PET-OMAD-S (machine-learned potential) gives the (110) surface of Pt2Ni3Al5 (space group P2/m) (10.9 Å film) a surface energy σ of 1.9 J m-2.

r²SCAN predicts that Mg2Pt5Cu (space group I4/mmm, No. 139) has a unit-cell edge length a of 5.573 angstrom and a c-axis length of 7.637 angstrom.

r²SCAN gives La at the Sr position (16-fold site) in Sr3Ag11 (space group C2/m, No. 12) (1 in 6) (remark: doubtful: it includes the strain energy of another functional's geometry) a substitutional energy of -0.2 eV.

rVV10 gives ordered W0.4Mo0.6S2 (space group Cm, No. 8) a harmonic mean of the directional hole effective masses of 0.713 m_e, a G_VRH of 36.94 GPa, a polycrystalline Young's modulus (Hill) of 91.53 GPa and a polycrystalline Poisson's ratio ν (Hill average) of 0.239.

HSE06 gives a neutral Ta vacancy (6-fold site) in Ta3Ge2 (space group P4/mbm) (30-atom cell) an average DOS within approximately ±0.4 eV of the Fermi level of 0.319 states/eV per atom.

vdW-DF-cx predicts that the (110) surface plane of VRuIrGa (space group F-43m, No. 216) (6.4 Å film) has a vacuum work function of 4.6 eV.

As measured, bulk YNbO4 (C2/c) has an optical gap of 4.3 eV (luminescence excitation spectrum). PBEsol gives the (001) surface plane of tetragonal YNbO4 (space group I41/a, No. 88) (13.6 Å film) a theoretical direct band gap of 3.840 eV.

r²SCAN-L gives a neutral Ge-on-Ta antisite (14-fold site) in Hf2Ta3Ge4 (space group P21/c) (36-atom cell) an average DOS within approximately ±0.4 eV of the Fermi level of 0.371 states/eV per atom.

HSE06+D3(BJ) gives a neutral In vacancy (site 2 of 7) in ordered In0.875Ga0.125Se0.875S0.125 (space group Pm, No. 6) (32-atom cell) a theoretical widest DOS gap near the Fermi level E_F of 1.295 eV and a theoretical energy gap between occupied and unoccupied states of 0.000 eV.

MACE-MPA-0 (machine-learned potential) predicts that ordered Cd0.2Hg0.8Se0.4Te0.6 (space group I-4m2, No. 119) has a G_VRH of 13.35 GPa, a polycrystalline Young's modulus (Hill) of 35.75 GPa, an elastic stiffness constant C11 of 60.51 GPa, an elastic stiffness constant C12 of 19.27 GPa, an elastic stiffness constant C13 of 31.89 GPa and an elastic stiffness constant C33 of 46.03 GPa.

MS1 gives the (101) surface of ScHfAg4 (space group P4/mmm) (13.0 Å film) an average DOS within approximately ±0.2 eV of the Fermi level of 0.762 states/eV per atom.

r²SCAN predicts that Ir2ZnAl (space group P4/mmm, No. 123) has a cell volume per atom of 14 Å^3/atom.

PBEsol predicts that Hf6InN (space group R-3) has a cell volume per atom of 19 Å^3/atom.

r²SCAN predicts that As substituting for P (next to 4 Cu and 3 Zr) in Zr2Cu2P3 (space group P-1) (1 in 12) has an average DOS within approximately ±0.4 eV of the Fermi level of 0.345 states/eV per atom.

r²SCAN+rVV10 gives Sr2NiPt5Ga8 (space group Cm, No. 8) (middle pair) (remark: doubtful: the reference from which the result counts may be unsound) an energy of the pair relative to the two isolated defects of -0.282 eV.

HSE06 predicts that the (10-11) surface of Sn2Se3 (space group R-3c) (5.8 Å film) (remark: doubtful: this k-mesh is coarse for a metal) has an electron affinity of 4.5 eV.

PBEsol gives NiAlNO (space group P4/nmm, No. 129) an E_f of -1.2 eV per atom.

PBEsol predicts that Ba2SrMnS4O2 (space group I4/mmm, No. 139) (remark: doubtful: the cell and its end members may not have kept one structure) has an enthalpy of mixing ΔH_mix from the Fm-3m end members Ba2SrMnO6 and Ba2SrMnS6 of 8.953 meV atom⁻¹.

PBEsol predicts that LaCoZn (space group P-62m, No. 189) has a cell volume per atom of 18 Å^3/atom.

HSE06 gives the (010) surface plane of Ag3SF2 (space group Immm, No. 71) (7.3 Å film) a theoretical band gap of 0.0 eV.

PET-OMat-S+D3(BJ) (machine-learned potential) predicts that the (100) surface of CaCu2GeS4 (space group I-42m) (5.8 Å film) has a surface energy σ of 0.8 J m-2.

TM predicts that CsInF3 (space group R-3) has a theoretical widest DOS gap near the Fermi level E_F of 2.869 eV and a theoretical energy gap between occupied and unoccupied states of 2.869 eV.

LDA predicts that a neutral H vacancy (site 2 of 2) in Sc2H2ClBr3 (space group P3m1, No. 156) (32-atom cell) (remark: doubtful: the moment doesn't fit the electron count, so bands are partly filled on this k-mesh) has a total magnetic moment per cell of 0.785 μB and a maximum local spin moment of 0.207 μB.

WC gives the (001) surface plane of Sr4RhPt (space group C2/c, No. 15) (8.3 Å film) a vacuum work function of 1.6 eV.